- Rb2LiAgThO4 (Cm): hybrid DFT (HSE06) (remark: doubtful: the cell and its end members may not have kept one structure) ΔH_mix relative to Rb2Li2ThO4 (C2/m) and Rb2Ag2ThO4 (C2/m) 26.70 meV/atom